Calculated properties

LAK predicts that HfSeS in P2/m (remark: doubtful: it includes the strain energy of another functional's geometry) has an energy of mixing ΔE<sub>mix</sub> (reference states: HfS<sub>2</sub> and HfSe<sub>2</sub>, both in space group P-3m1) of 2.944 meV atom⁻¹.